monoclinic ordered AlP$_{0.5}$As$_{0.5}$ in No. 8 by GFN1-xTB (tight binding) → VRH shear modulus G 33.60 GPa, Young's modulus (Voigt–Reuss–Hill average) 86.77 GPa
cubic barium titanate in No. 221, fixed SrTiO$_3$ cell by PBE → VRH shear modulus G 129.6 GPa, Young's modulus (Voigt–Reuss–Hill average) 324.6 GPa, second-order elastic constant C$_{11}$ 379.3 GPa, second-order elastic constant C$_{12}$ 137.9 GPa, second-order elastic constant C$_{44}$ 135.9 GPa; vs experimental value: unstrained BaTiO3 (P4mm): shear modulus 38 GPa (ceramic, 298 K, about 99% dense, ultrasonic); unstrained BaTiO3 (cubic, Pm-3m): Young's modulus 120 GPa (ceramic, above Tc), C11 214 GPa, C12 140 GPa, C44 119 GPa
trigonal MgCdHgSe$_3$ in No. 156 by PBEsol → VRH shear modulus G 14.74 GPa, Young's modulus (Voigt–Reuss–Hill average) 40.25 GPa, second-order elastic constant C$_{11}$ 75.90 GPa, second-order elastic constant C$_{12}$ 41.17 GPa, second-order elastic constant C$_{13}$ 34.83 GPa
monoclinic LuSbAs in No. 5 by PET-OMat-S (machine-learned potential) → VRH shear modulus G 33.19 GPa, Young's modulus (Voigt–Reuss–Hill average) 85.68 GPa